Simulation summary

## ZrMoSe3Te [Pm]
r2SCAN+rVV10 results
mean distance between the molybdenum site and the 6 closest atoms: 2.614 Å

## molybdenum titanium telluride MoTiTe4 [P2/m]
r2SCAN+rVV10 results
remark: doubtful: a missing or small moment may come from starting with too little spin, or none
mean distance between the molybdenum site and the 6 closest atoms: 2.750 Å

## MoPt2Se6 [C2/m]
r2SCAN+rVV10 results
mean distance between the molybdenum site and the 6 closest atoms: 2.595 Å

## MoSeTe [C2/m]
rVV10 results
mean distance between the molybdenum site and the 6 closest atoms: 2.686 Å

## Ti2MoS4Se2 [Cm]
r2SCAN+D3(BJ) results
mean distance between the molybdenum site and the 6 closest atoms: 2.447 Å

## molybdenum tin platinum telluride MoSnPtTe6 [Cm]
DFT (r2SCAN) results
mean distance between the molybdenum site and the 6 closest atoms: 2.752 Å

## hafnium molybdenum tin sulfide HfMoSnS6 [Cm]
r2SCAN+D3(BJ) results
mean distance between the molybdenum site and the 6 closest atoms: 2.438 Å

## MoSSe [Pm]
r2SCAN+D3(BJ) results
mean distance between the molybdenum site and the 6 closest atoms: 2.464 Å

## TiMoSe3Te [Cm]
r2SCAN+rVV10 results
mean distance between the molybdenum site and the 6 closest atoms: 2.589 Å

## molybdenum zirconium titanium selenide MoZrTiSe6 [Cm]
r2SCAN+rVV10 results
mean distance between the molybdenum site and the 6 closest atoms: 2.574 Å

## zirconium molybdenum selenide ZrMoSe4 [P2/m]
r2SCAN+rVV10 results
mean distance between the molybdenum site and the 6 closest atoms: 2.579 Å

## chromium molybdenum manganese oxide Cr2MoMnO8 [Cm]
DFT (r2SCAN) results
mean distance between the molybdenum site and the 6 closest atoms: 1.939 Å